Calculated properties

harmonic transition-state theory on r²SCAN+rVV10//rev-vdW-DF2 gives the reaction Al(CH3)3* → Al(CH3)2* + CH3* on Mo(110) precovered with 5.3 I per nm² (1.12 nm² cell) (remark: the same calculation in rev-vdW-DF2 missed its lab check on clean surfaces' barriers; getting through the layer probably has a higher barrier; DFT didn't follow the whole path; may be too fast, as any rise to the separated fragments isn't counted) a log10(k$_1$/s⁻¹), forward step, T = 200 °C of 10.2, a log10(k$_1$/s⁻¹), forward step, T = 300 °C of 10.0, a log10(k$_1$/s⁻¹), forward step, T = 400 °C of 9.9 and a common logarithm of the reaction probability per surface collision from the gas phase at 300 °C, layer blocking not included of -2.4. DFT (r2SCAN) predicts that an O atom (neighbours Ga at 1.84 Å (which has 4 O), Zn at 1.90 Å (4 O), Zn at 1.92 Å (5 O)) in non-crystalline Ga-Zn oxide of metal composition Ga:Zn = 1:1 (pristine, quenched model 4) (remark: not checked against measurements; a learned potential made the glass) has an initial-state oxygen 1s core-electron binding energy minus its mean value in the film without defects of -0.08 eV. HSE06-D3(BJ)//r²SCAN+rVV10 gives the reaction PH3(g) + CH3* → PH2* + CH4(g) (exchange with a surface group; the molecule's H atom bonds to the surface group's C atom, and the rest of the molecule stays on the surface) at a surface Ga atom on otherwise clean 2×2-reconstructed GaAs(111)A (neighbouring As capped by H, 1.66 nm² simulation cell) (remark: not checked against measurements) a surface reaction barrier from the adsorbed reactant, E$_{act}$ of 1.14 eV, an E$_{TS}$ − E(separated reactants) of 0.39 eV and a reverse activation barrier measured from the adsorbed final state of 1.43 eV. DFT (r2SCAN) predicts that Zr dissolved in palladium silicide in P$\bar{6}$2m (chemical potentials bounded by the elemental phases or spontaneous vacancy formation, competing compounds not considered) (remark: this method missed its lab check; this route is in doubt) has a Q (V_Pd mechanism, equilibrium, Pd-rich, from the most stable site) of 4.15 eV and an equilibrium activation energy for diffusion by the Pd vacancy mechanism, relative to its most stable site (Si-rich limit) of 1.80 eV. hybrid DFT (HSE06) gives Al on B's site next to B on N's site in h-BN in P63/mmc (at the measured lattice, charge -1, spin 1/2, about Cs symmetry, nucleus: N with 3 B at 1.46 to 1.59 Å and 1 Al at 2.05 Å, 2.86 Å from the atom with the most spin) an integrated p spin density inside the atomic PAW sphere of 0.003 electrons. HSE06 (partly with r²SCAN force constants) + T-matrix and Boltzmann transport gives an As dopant on an O site (As$_{O}$) in rutile tin dioxide in P4$_2$/mnm (orientationally averaged, 1×10²⁰ cm⁻³ defects in the +3 charge state, As displaced on relaxation into an interstitial–vacancy-like pair, without phonon–carrier scattering) (remark: the same calculation in r2SCAN missed its lab check on dopants that give free carriers; the defect's scattering is probably a little low) a κ$_L$ reduction at 300 K of 54 % and a Δ(1/κ) at 300 K of 24 m K/kW. r²SCAN+rVV10 predicts that the reaction Si-O + H2S → Si-SH + H-O of one molecule with one Si-O bond in a-HfSiO$_4$ (local environment of one typical 1.65 Å bond: 4 O around the attacked Si, 1 Si and 2 Hf around the leaving O, whose remaining bonds make 95° and 127° with that bond) (remark: a learned potential made the glass; other bonds change too; the molecule splits at another bond first) has a ZPE correction to ΔE$_{rxn}$ (relative to the separated gas molecule and glass) of 0.16 eV. HSE06 on r²SCAN geometries predicts that an In atom (bonded to 5 O; to 6 O without the defect; 2.14 Å from the defect) at an O vacancy (charge 0; the missing O was bonded to 4 In; nearest metals In at 1.7 Å, In at 2.1 Å, In at 2.1 Å, In at 2.3 Å and Ga at 3.3 Å) in amorphous In-Ga-Zn oxide (In:Ga:Zn = 3:2:1) (remark: such values missed their lab check, which had only other elements; a learned potential made the glass) has a ¹¹⁵In nuclear quadrupole coupling constant (C_Q) of 237 MHz.